We ran r2SCAN on P_C substitutional defect at a 30° Shockley partial with C core in silicon carbide (SiC) in F-43m (Burgers vector 1/6⟨112⟩, line along ⟨110⟩, glide plane (111), core structure: glide set, with its core atoms paired along the line, one defect per 12.3 Å of line) (remark: this method missed its lab check in Si) and found that its binding energy to the dislocation in charge state +1 (positive = attractive) is 1.24 eV.
When the Re_Si defect in alpha-silicon nitride (on the 6c site with 4 N neighbours at a mean 1.74 Å) is calculated with HSE06 (remark: spin-orbit coupling matters here, and is left out; less sure for a partly filled d or f shell; a charge may not be stable; an unsure finite-size correction; the carriers may be the host's own; the host's gap may be too narrow), the transition level (4−/5−) below E_c is 0.04 eV.
We ran HSE06 on the Sc_Hf-Sc_Hf complex in HZO (HfZrO4) in Pc (polar orthorhombic phase, Hf and Zr in alternate (001) planes, charge -1, spin 1/2, about C1 symmetry, nucleus: Zr with 7 O at 2.04 to 2.25 Å, 2.25 Å from the atom with the most spin) (remark: this charge is never the stable one; the isotropic part lacks core polarization) and found that its ⁹¹Zr anisotropic hyperfine coupling constant b (A∥ = a + 2b) is 0.25 MHz.
When the gas-phase ligand-exchange reaction HfH2(CH3O)2 + SiH4 → HfH3(CH3O) + SiH3OCH3 is calculated with PBE0-D3(BJ)//ωB97X-D3(BJ) (remark: not checked against measurements), the heat of reaction ΔH at 298 K is 123.7 kJ mol⁻¹.
We ran r2SCAN on PtCoO2 in R-3m (delafossite structure, in shear on (0001) along [0-110], other stresses relaxed) (remark: run without spin, though a magnetic state lies lower at the highest stress) and found that its shortest interatomic distance d(Pt–O) at the highest stress for pairs that were neighbours before straining is 2.16 Å, its largest separation of initially neighbouring platinum and oxygen atoms at the highest stress reached is 2.16 Å, its shortest interatomic distance d(Co–O) at the highest stress for pairs that were neighbours before straining is 1.82 Å and its largest separation of initially neighbouring cobalt and oxygen atoms at the highest stress reached is 1.95 Å.
When Zn migration by the vacancy mechanism in HfB2 in P6/mmm (on Hf's site, paired with a vacancy of Hf) is calculated with PBEsol on r2SCAN geometries (remark: not checked against measurements; an upper bound; activation energies built on it missed their lab check), the barrier to migration parallel to the (001) plane is 4.99 eV, the upper bound on the 3D migration barrier is 9.06 eV and the peak energy of the highest impurity–vacancy exchange step, measured from the most strongly bound impurity–vacancy pair is 0.08 eV.
When an O atom (bonded to 3 In and 1 Zn; 3.62 Å from the defect) at an O vacancy (charge 0; the missing O was bonded to 3 In and 1 Zn; nearest metals In at 1.8 Å, In at 2.0 Å, Zn at 2.5 Å, In at 2.7 Å and In at 3.5 Å) in a-In-Zn-O (cation ratio In:Zn = 1:3) is calculated with HSE06 on r2SCAN geometries (remark: such values missed their lab check; a learned potential made the glass; it may ionize in a larger cell), the oxygen-17 quadrupolar coupling C_Q is -1.86 MHz.
We ran r2SCAN on an O atom (bonded to 3 In; 3.35 Å from the defect) at interstitial H (charge -1; as H on metal; nearest metals In at 1.8 Å, In at 2.0 Å, In at 3.1 Å, In at 3.2 Å and In at 3.2 Å) in In2O3 in the amorphous state (remark: not checked against measurements; a learned potential made the glass; usually not the lowest form at this charge; without the cell's charged background, about 0.2 eV higher per unit of positive charge; with the core hole its sign may differ) and found that its ΔE_B(O 1s, initial state) with respect to the pristine-film O average is -0.47 eV and its initial-state O 1s core-level shift (CLS) from the same atom's binding energy in the pristine structure is -0.07 eV.